Computed values

| Compound | Symmetry | Case | Theory | Result | experimental value |
|---|---|---|---|---|---|
| Zn2PbSiAs4 | I-4 | - | DFT-r2SCAN | ρ 5.77 g/cc; E$_{hull}$ (compound itself excluded from the hull) 42 meV per atom; cohesive energy per atom 2.93 eV per atom | - |
| Gd$_2$Ni$_2$Pb | No. 65 | - | DFT-r2SCAN | ρ 10.02 g/cc; E$_{hull}$ (compound itself excluded from the hull) 28 meV per atom; cohesive energy per atom 4.51 eV per atom; DOS at the Fermi level 0.66 per eV per atom | - |
| ZrCo$_4$Al | No. 216 | NM calculation | DFT-r2SCAN | ρ 7.90 g/cc; cohesive energy per atom 4.84 eV per atom; DOS at the Fermi level 1.075 per eV per atom | - |
| BaGdSb | I4/mmm | - | DFT-r2SCAN | ρ 6.27 g/cc; E$_{hull}$ (compound itself excluded from the hull) 18 meV per atom; cohesive energy per atom 3.92 eV per atom; DOS at the Fermi level 0.72 per eV per atom | - |
| BaZn$_2$O$_3$ | No. 71 | - | DFT-PBEsol | ρ 6.69 g/cc; E$_{hull}$ (compound itself excluded from the hull) 21 meV per atom | - |
| Hf$_3$Ni$_4$Ge$_4$ | No. 71 | - | DFT-r2SCAN | ρ 10.91 g/cc; E$_{hull}$ (compound itself excluded from the hull) 17 meV per atom; cohesive energy per atom 5.52 eV per atom; DOS at the Fermi level 0.30 per eV per atom | - |
| Sr$_2$GdCu$_2$TaO$_8$ | No. 140 | - | r2SCAN+U | ρ 7.32 g/cc; E$_{hull}$ (compound itself excluded from the hull) 8 meV per atom | - |
| Co$_7$Ni$_2$ | No. 63 | - | DFT-r2SCAN | ρ 9.22 g/cc; E$_{hull}$ (compound itself excluded from the hull) 21 meV per atom; cohesive energy per atom 4.71 eV per atom; DOS at the Fermi level 0.75 per eV per atom | - |
| Sb$_8$Te$_3$ | No. 166 | - | r2SCAN+D4 | ρ 6.44 g/cc; E$_{hull}$ (compound itself excluded from the hull) 6 meV per atom; DOS at the Fermi level 0.05 per eV per atom | - |
| ZrSnO$_4$ | No. 13 | - | DFT-r2SCAN | ρ 6.21 g/cc; E$_{hull}$ (compound itself excluded from the hull) 40 meV per atom; cohesive energy per atom 6.15 eV per atom | - |
| Zr$_5$Sn$_3$O | No. 193 | NM calculation | DFT-r2SCAN | ρ 7.74 g/cc; cohesive energy per atom 5.71 eV per atom; DOS at the Fermi level 0.555 per eV per atom | - |
| ZnTiNb2O8 | C2/c | - | DFT-r2SCAN | ρ 5.35 g/cc; cohesive energy per atom 6.29 eV per atom | - |
| Li2Tl2GeTe4 | Ibam | - | r2SCAN+rVV10 | ρ 6.04 g/cc; E$_{hull}$ (compound itself excluded from the hull) 34 meV per atom; cohesive energy per atom 2.97 eV per atom | - |
| α-Sn | - | - | r2SCAN+rVV10 | ρ 5.66 g/cc; E$_{hull}$ (compound itself excluded from the hull) 0 meV per atom; cohesive energy per atom 3.47 eV per atom; DOS at the Fermi level 0.01 per eV per atom | density 5.75 g/cm³ (gray tin), cohesive energy 70.5 kcal/mol (α, heat of sublimation, mass spectrometry) |
| BaSi4O9 | P-6c2 | - | r2SCAN+rVV10 | ρ 3.83 g/cc; E$_{hull}$ (compound itself excluded from the hull) -5 meV per atom; cohesive energy per atom 6.52 eV per atom | - |
| La2Dy3Pt4 | P21/c | - | DFT-r2SCAN | ρ 11.73 g/cc; E$_{hull}$ (compound itself excluded from the hull) -9 meV per atom; DOS at the Fermi level 0.72 per eV per atom | - |